Computed values

[r2SCAN+U] Rb3NiF7 [P4/mbm]: ΔEf = -2.50 eV/atom